Simulation summary

Within r2SCAN+U, KNpPuBr6 (space group P-31c, No. 163) is found to have a zz component of the K electric-field-gradient tensor in its principal axis system of 0.119 ×10²¹ V/m², a (Vxx − Vyy)/Vzz at the K site of 0.00, a magnitude of the K quadrupole coupling constant of 0.174 MHz, a highest NQR transition frequency for K of 0.087 MHz, a zz component of the Br electric-field-gradient tensor in its principal axis system of -7.56 ×10²¹ V/m² and a (Vxx − Vyy)/Vzz at the Br site of 0.33.
HfTi2Ni2 (space group P4/mbm, No. 127) was studied in r2SCAN, where its zz component of the Hf electric-field-gradient tensor in its principal axis system equals 24.6 ×10²¹ V/m², its (Vxx − Vyy)/Vzz at the Hf site equals 0.00, its magnitude of the Hf quadrupole coupling constant equals 2008 MHz, its highest NQR transition frequency for Hf equals 430 MHz, its zz component of the Ti electric-field-gradient tensor in its principal axis system equals -2.06 ×10²¹ V/m² and its (Vxx − Vyy)/Vzz at the Ti site equals 0.73.
SrMgIn2 (space group P4/mmm, No. 123) was studied in r2SCAN, where its zz component of the Sr electric-field-gradient tensor in its principal axis system equals -3.82 ×10²¹ V/m², its (Vxx − Vyy)/Vzz at the Sr site equals 0.00, its magnitude of the Sr quadrupole coupling constant equals 28.2 MHz, its highest NQR transition frequency for Sr equals 4.70 MHz, its zz component of the Mg electric-field-gradient tensor in its principal axis system equals -0.21 ×10²¹ V/m² and its (Vxx − Vyy)/Vzz at the Mg site equals 0.00.
Within r2SCAN, VPd4Al (space group P4/mmm, No. 123) is found to have a zz component of the V electric-field-gradient tensor in its principal axis system of 2.94 ×10²¹ V/m², a (Vxx − Vyy)/Vzz at the V site of 0.74, a magnitude of the V quadrupole coupling constant of 3.70 MHz, a highest NQR transition frequency for V of 0.747 MHz, a zz component of the Al electric-field-gradient tensor in its principal axis system of -1.18 ×10²¹ V/m² and a (Vxx − Vyy)/Vzz at the Al site of 0.03.